Simulation summary

(100)-oriented orthorhombic Rh2Pt surface (Pnma, orthorhombic), 10.8 Å thick by DFT-LDA (remark: doubtful: it includes the strain energy of another functional's geometry) -> γ_surf 2.83 J/m2
(100)-oriented tetragonal Cs2PbCl2At2 surface (I4/mmm, tetragonal), 8.5 Å thick by DFT (PBEsol) -> γ_surf 0.15 J/m2
CoPtNi2 (I4/mmm), (100) surface, 3.6 Å film by r2SCAN meta-GGA (remark: doubtful: it includes the strain energy of another functional's geometry) -> γ_surf 2.25 J/m2
Ta2Nb5Co6 (R-3m), (10-11) surface, 4.2 Å film by r2SCAN meta-GGA -> γ_surf 2.87 J/m2
(010)-oriented orthorhombic HfTi7N4 surface (Imm2, orthorhombic), 10.4 Å thick by DFT (PBEsol) -> γ_surf 2.55 J/m2
(001)-oriented monoclinic RbZnI3 surface (C2/m, monoclinic), 5.8 Å thick by r2SCAN meta-GGA -> γ_surf 0.05 J/m2
(010)-oriented orthorhombic FrZnI3 surface (Cmc2_1, orthorhombic), 7.4 Å thick by mBEEF (remark: doubtful: it includes the strain energy of another functional's geometry) -> γ_surf 0.07 J/m2
(100)-oriented tetragonal SmTiGe surface (I4/mmm, tetragonal), 6.0 Å thick by DFT (PBEsol) -> γ_surf 1.43 J/m2
(001)-oriented cubic SrPdSi surface (P2_13, cubic), 13.0 Å thick by DFT-LDA (remark: doubtful: it includes the strain energy of another functional's geometry) -> γ_surf 1.26 J/m2
(11-20)-oriented rhombohedral CoAuSn6 surface (R-3, rhombohedral), 12.6 Å thick by optPBE-vdW (remark: doubtful: it includes the strain energy of another functional's geometry) -> γ_surf 0.69 J/m2
(101)-oriented tetragonal Al8Si surface (I4/mmm, tetragonal), 14.4 Å thick by DFT (PBEsol) -> γ_surf 1.13 J/m2
(001)-oriented orthorhombic TlMnCl3 surface (Pnma, orthorhombic), 21.7 Å thick by DFT (PBEsol) -> γ_surf 0.13 J/m2
(100)-oriented antiperovskite Sr3GeO surface (Pnma, orthorhombic), 7.1 Å thick by HSE06 hybrid DFT -> γ_surf 0.55 J/m2
(10-10)-oriented hexagonal Ti3Ni3GeSi2 surface (P-62m, hexagonal), 21.0 Å thick by r2SCAN meta-GGA -> γ_surf 2.78 J/m2
(110)-oriented cubic LaYInGa surface (F-43m, cubic), 7.9 Å thick by optB88-vdW (remark: doubtful: it includes the strain energy of another functional's geometry) -> γ_surf 1.01 J/m2
(100)-oriented orthorhombic Ba2CdSb2 surface (Cmc2_1, orthorhombic), 4.9 Å thick by r2SCAN+SOC (remark: doubtful: it includes the strain energy of another functional's geometry) -> γ_surf 0.55 J/m2
(10-10)-oriented hexagonal Ca2Mg3Zn surface (P6_3/mmc, hexagonal), 5.3 Å thick by HSE06 hybrid DFT (remark: doubtful: it includes the strain energy of another functional's geometry) -> γ_surf 0.68 J/m2
(0001)-oriented rhombohedral MgCoO3 surface (R-3, rhombohedral), 18.0 Å thick by r2SCAN meta-GGA -> γ_surf 1.07 J/m2
(010)-oriented monoclinic Ti3Mo5 surface (C2/m, monoclinic), 6.7 Å thick by SevenNet-l3i5 (machine-learned potential) -> γ_surf 2.12 J/m2
(110)-oriented tetragonal HfMoN surface (P4/nmm, tetragonal), 9.0 Å thick by optB88-vdW (remark: doubtful: it includes the strain energy of another functional's geometry) -> γ_surf 2.35 J/m2
(100)-oriented orthorhombic Fr5Br4I surface (Immm, orthorhombic), 7.9 Å thick by r2SCAN meta-GGA -> γ_surf 0.18 J/m2
(100)-oriented tetragonal CdZn2O3 surface (I-4m2, tetragonal), 9.9 Å thick by r2SCAN meta-GGA -> γ_surf 1.03 J/m2
(10-10)-oriented trigonal Ti2Rh3Cu surface (P-3m1, trigonal), 3.7 Å thick by r2SCAN+SOC (remark: doubtful: it includes the strain energy of another functional's geometry) -> γ_surf 2.41 J/m2
(100)-oriented tetragonal EuAu2Ge2 surface (I4/mmm, tetragonal), 4.4 Å thick by HISS (remark: doubtful: it includes the strain energy of another functional's geometry) -> γ_surf 0.87 J/m2